r2SCAN+rVV10 gives a Zr atom (in C9H17N2Zr; bonded to 2 N and 5 C, and to 3 Ir of the surface) of reacted ZrCp(NMe2)3 (split into C9H17N2Zr (on Ir) and C2H6N (on Ir)) on uncovered (111) face of iridium (at a coverage of 0.98/nm²) (remark: other products may be lower) a shortest Zr–N bond length of 2.17 Å, a longest Zr–N bond length of 2.19 Å, a shortest Zr–C bond length of 2.54 Å, a longest Zr–C bond length of 2.61 Å, a shortest Zr–Ir bond length to the surface of 2.70 Å and a length of the longest bond from zirconium to surface iridium of 2.88 Å.
r2SCAN+rVV10 predicts that a Zr atom (bonded to 4 N, and to N of the surface) of intact adsorbed Zr(NMe2)4 on non-crystalline Si$_3$N$_4$ functionalized with NH$_2$ at 4.3 groups/nm² and NH at 4.3 groups/nm² (at a coverage of 0.86/nm²) (remark: one small patch, and a learned potential made the glass; the surface is metastable, as it has a lower form; partly dissociated, with a bond stretched by over 18%; a bond of the surface opens) has a shortest Zr–N bond length of 2.04 Å, a longest Zr–N bond length of 2.45 Å, an adsorbate–surface Zr–N bond length of 2.39 Å and a vertical position with respect to the top non-H surface atom prior to adsorption of 1.5 Å.
r2SCAN+rVV10 predicts that a Zr atom (in C12H33N4Zr; bonded to 4 N, and to O of the surface) of reacted Zr(NEtMe)4 (turned into C12H33N4Zr (with H from the slab, on O)) on α-SiO$_2$(0001) (quartz) with 9.7 geminal Si–OH groups per nm² (at a coverage of 0.70/nm²) (remark: other products may be lower) has a shortest Zr–N bond length of 2.03 Å, a longest Zr–N bond length of 2.41 Å, an adsorbate–surface Zr–O bond length of 2.26 Å and a vertical position with respect to the top non-H surface atom prior to adsorption of 2.6 Å.
r2SCAN+rVV10 gives a Zr atom (bonded to 4 N, and to 2 O of the surface) of intact adsorbed Zr(NMe2)4 on bare amorphous InGaZnO4 (coverage 0.86 per nm²) (remark: one small patch, and a learned potential made the glass; partly dissociated, with a bond stretched by over 18%) a shortest Zr–N bond length of 2.06 Å, a longest Zr–N bond length of 2.45 Å, a shortest Zr–O bond length to the surface of 2.04 Å, a length of the longest bond from zirconium to surface oxygen of 2.29 Å and a vertical position with respect to the top non-H surface atom prior to adsorption of 0.5 Å.
r2SCAN+rVV10 gives a Zr atom (in C4H12N2Zr; bonded to 2 N, and to 3 O of the surface) of the adsorbed product of the step O-H* + O-Zr(NMe2)3* → (O)2Zr(NMe2)2* + HNMe2 (earlier: Zr(NMe2)4 binds at O-H and loses NMe2 as HNMe2) on hydroxylated α-Al$_2$O$_3$(0001) surface with 15.3 bridging OH groups per nm² (at a coverage of 0.73/nm²) (remark: the product may have lower forms) a shortest Zr–N bond length of 2.12 Å, a longest Zr–N bond length of 2.13 Å, a shortest Zr–O bond length to the surface of 1.94 Å, a length of the longest bond from zirconium to surface oxygen of 2.34 Å and a vertical position with respect to the top non-H surface atom prior to adsorption of 1.2 Å.
r2SCAN+rVV10 predicts that a Zr atom (in C11H24N3Zr; bonded to 3 N and 5 C, and to O of the surface) of reacted ZrCp(NMe2)3 (turned into C11H24N3Zr (with H from the slab, on O)) on OH/H-terminated Si(100)-(2×1) (one of each per dimer, all OH on the same side of the dimer row) (at a coverage of 0.85/nm²) (remark: other products may be lower) has a shortest Zr–N bond length of 2.06 Å, a longest Zr–N bond length of 2.51 Å, a shortest Zr–C bond length of 2.52 Å, a longest Zr–C bond length of 2.56 Å, an adsorbate–surface Zr–O bond length of 2.03 Å and a vertical position with respect to the top non-H surface atom prior to adsorption of 2.1 Å.